Computed values

HfGeO4 (P4/nbm) was studied in DFT (r2SCAN), where its formation enthalpy equals -2.8 eV/atom. The (11-20) surface of MgPb2SSe2 (P3m1, no. 156) (8.2 Å film) was studied in DFT-PBEsol, where its valence band maximum below the vacuum level equals 5.0 eV. A neutral Ir vacancy (V_Ir) (11-fold site) in HfIr6Si4 (P-6m2, no. 187) (33-atom cell) was studied in DFT (r2SCAN), where its mean radial shift ⟨Δr⟩ of the defect's first neighbours (negative if inward) equals -0.054 Å and its maximum host-atom displacement Δr_max equals 0.235 Å. Within DFT-PBEsol, Pd3NiZn2 (Cmmm) is found to have a polycrystalline longitudinal elastic wave velocity v_l of 4.777 km s⁻¹, a speed of sound (shear waves, polycrystal) of 2.087 km s⁻¹ and an elastic Debye temperature θ_D of 296.2 K. Within DFT (r2SCAN), Y4Pd3Cu (Pmm2) is found to have a lattice parameter a of 3.759 Å, a b lattice parameter of 4.523 Å and a cell parameter along the c axis of 10.43 Å. Within DFT-PBEsol, Nb8Ta3AlMo4 (Pm-3m) is found to have a formation enthalpy of -0.1 eV/atom. The (10-10) surface of Mg3TiRh4 (R-3m, no. 166) (6.3 Å film) was studied in DFT-PBEsol, where its work function Φ equals 4.2 eV. The (100) surface of Cd5S2Se3 (Imm2, no. 44) (4.2 Å film) was studied in hybrid DFT (HSE06), where its calculated bandgap equals 2.9 eV.